Simulation summary

When neutral interstitial H (H_i) in La2Rh3Al (R-3m, No. 166) (24-atom simulation cell) is calculated with rev-vdW-DF2, the electronic DOS in a window of about ±0.4 eV centered on the Fermi energy is 0.451 states/eV per atom.
When Ti3In3Al2 (P-62m, No. 189) is calculated with PET-OMat-S (machine-learned potential) (remark: without LO-TO splitting), the top zone-centre optical mode is 298 cm^-1.
When a neutral Sn vacancy (site 1 of 3) in Ba2MnPt3Sn4 (P-4m2) (30-atom cell, from the pure elements) is calculated with PBEsol, the energy of formation is 2.27 eV.
We ran rev-vdW-DF2 on ordered GaSe0.5S0.5 (R3m, No. 160) and found that its hole effective mass (harmonic mean over directions) is 0.298 m₀.
We ran PBEsol on a Ni substitutional on In (Ni_In) in CuAu-type CuInS2 (substituted fraction x = 1/8) (remark: doubtful: the moment doesn't fit the electron count, so bands are partly filled on this k-mesh) and found that its net spin magnetic moment per cell is 1.889 μ_B and its largest local magnetic moment (spin contribution) is 0.938 μ_B.
We ran LDA on a 2D form of ordered Sn0.5Ge0.5Se0.5Te0.5 (Pm, No. 6) (1-layer slab) (remark: doubtful) and found that its electron affinity χ is 3.70 eV.
When a (10-10)-oriented film of Cs2LaAgI6 (roughly 7 Å in thickness, outermost I sites occupied by Br) is calculated with HSE06, the ionization potential (IP) is 5.77 eV.
We ran rVV10 on a 2D form of TiMo2S3Se3 (Cm, No. 8) (1-layer slab) (remark: doubtful) and found that its electron affinity χ is 5.73 eV.
We ran HSE06 on a neutral Ge self-interstitial (Ge_i) in Ge3Si4 (R-3m, No. 166) (42-atom simulation cell) and found that its calculated largest E_g near the Fermi energy is 0.358 eV and its calculated gap between the highest occupied and lowest unoccupied levels is 0.358 eV.
When the Zr3O2 (10-11) surface (R-3c, No. 167) (t_film = 13.8 Å) is calculated with PBEsol, the electronic DOS in a window of about ±0.2 eV centered on the Fermi energy is 0.490 states/eV per atom.
We ran optB88-vdW on IrIn3 (Cmcm, No. 63) and found that its electronic DOS in a window of about ±0.4 eV centered on the Fermi energy is 0.396 states/eV per atom.
When Pd3AuBi2Sb6 (R-3, No. 148) is calculated with SCAN+rVV10, the electronic DOS in a window of about ±0.4 eV centered on the Fermi energy is 0.380 states/eV per atom.
We ran HSE06+D3(BJ) on Hf2SnS4Se2 (P3m1, No. 156) and found that its calculated largest E_g near the Fermi energy is 1.207 eV and its calculated gap between the highest occupied and lowest unoccupied levels is 1.207 eV.
We ran BEEF-vdW on a neutral Hf self-interstitial (Hf_i) in Hf2ZnC (P2_1/m, No. 11) (32-atom simulation cell) and found that its electronic DOS in a window of about ±0.4 eV centered on the Fermi energy is 0.392 states/eV per atom.
When Pt substituting for V (site 3 of 4) in SrV4O10 (P-1) (1 in 8) is calculated with PBEsol+DMFT, the max. long-lived d moment (PM state) is 0.913 μ_B and the largest equal-time local magnetic moment of any d shell is 1.603 μ_B.
We ran mBEEF on a Li substitutional on Ag (Li_Ag) in 3R-AgInO2 (substituted fraction x = 1/7) (remark: doubtful: it includes the strain energy of another functional's geometry) and found that its substitution energy is -2.34 eV.
When Sc7Rh2Se2 (Imm2, No. 44) is calculated with PBEsol, the lowest ω_opt(Γ) (< 0 if imaginary) is 72.65 cm^-1.
We ran HSE12s on a Ge substitutional on In (Ge_In) in Ti3Ir4In (P4/mmm, No. 123) (substituted fraction x = 1/4) and found that its electronic DOS in a window of about ±0.4 eV centered on the Fermi energy is 0.348 states/eV per atom.
We ran r2SCAN on a neutral La monovacancy (V_La) in LaCoSb2 (P4/nmm, No. 129) (32-atom simulation cell) (remark: doubtful) and found that its net spin magnetic moment per cell is 11.71 μ_B.
We ran r2SCAN on a Mo substitutional on Ir (Mo_Ir) (site 2 of 2) in TaIr (Pmma, No. 51) (substituted fraction x = 1/12) (remark: doubtful: the cell, or its vacuum, may be too small for this result) and found that its ⟨d⟩ from the doped site to its 12 NNs is 2.872 Å.
We ran PBEsol on the (010) surface of Zn5S3Se2 (Imm2) (9.7 Å film) and found that its electron affinity χ is 3.76 eV.
When YNiAu (P2_1/c, No. 14) is calculated with HISS, the electronic DOS in a window of about ±0.4 eV centered on the Fermi energy is 0.451 states/eV per atom.
We ran SCAN+rVV10 on InGa4N4Sb (Imm2) and found that its electronic DOS in a window of about ±0.4 eV centered on the Fermi energy is 0.094 states/eV per atom.
We ran LDA on a Zn substitutional on Cu (Zn_Cu) in Hf4CuGaC2 (P-6m2, No. 187) (substituted fraction x = 1/4) and found that its electronic DOS in a window of about ±0.4 eV centered on the Fermi energy is 0.506 states/eV per atom.